Calculated properties

Calculations on In2PAs in P3m1 with HSEsol yield a calculated smallest direct gap of 0.731 eV.
With MACE-MPA-0 (machine-learned potential), we obtain for ScZn2LiO4 in I-42m an arithmetic mean of the Voigt and Reuss shear moduli of 38.98 GPa, a Young's modulus (Voigt–Reuss–Hill average) of 103.6 GPa, a single-crystal elastic constant C11 of 126.8 GPa, a single-crystal elastic constant C12 of 85.74 GPa, a single-crystal elastic constant C13 of 86.20 GPa and a single-crystal elastic constant C33 of 136.2 GPa.
Calculations on MoW2 in Cmcm (+1.6% biaxial strain in the (001) plane) with PBEsol yield a cell volume per atom of 16 Å3/atom.
With HSE06, we obtain for CrLaCl2F4 in I4/mmm (spins alternating (001) planes) a largest single-site spin moment (m_max) of 2.875 Bohr magnetons.
With HSE06, we obtain for Cr2Cu2Sr2TeS5 in Pm (remark: doubtful) a conduction-band effective mass of 0.65 m_e.
With optPBE-vdW, we obtain for BiInS2 in R-3m (+2.4% biaxial strain in the (0001) plane) a D(E) averaged from about 0.2 eV below to about 0.2 eV above E_F of 0.165 states/eV per atom, a mean Fermi speed of 9.884 10⁵ m/s, a total energy per atom referenced to zero strain of 9.103 meV per atom and an avg. in-plane stress (+ = tension) of 2.257 GPa.
With MACE-MPA-0 (machine-learned potential), we obtain for TiSi3TaC5 in P3m1 (remark: without LO-TO splitting) a highest phonon wavenumber at q = 0 (without LO–TO splitting) of 781 cm^-1.
Calculations on GaAlZn2Au4La2 in C222 with r2SCAN+SOC yield a cell volume per atom of 21 Å3/atom.
Calculations on Y4C3 in I-43d with evGW@r2SCAN yield a calculated electronic band gap of 1.0 eV.
Calculations on MgSO in Imm2 with HSE06 yield a heat of formation of -1.3 eV per atom.
With HSE06+D3, we obtain for Zr2HfS5Te in P1 a calculated smallest direct gap of 1.860 eV and a directional harmonic mean hole mass ⟨1/m_h*⟩⁻¹ of 0.379 m_e.
Calculations on Mo5Nb4Ti in P4/mmm with HSE06 (remark: doubtful: it includes the strain energy of another functional's geometry) yield a heat of formation of -0.1 eV per atom.